We ran DD-PBE0 on HSE06 geometries on a pair made of Si-site As and Si-site Zr in low quartz (silica) (q = 0, S = 1/2, approximately C1 symmetry) (remark: this charge is never the stable one) and found that its spin population summed over all As atoms is 0.45 electrons, its spin population summed over all O atoms is 0.53 electrons, its spin population summed over all Si atoms is 0.02 electrons and its spin population summed over all Zr atoms is 0.00 electrons.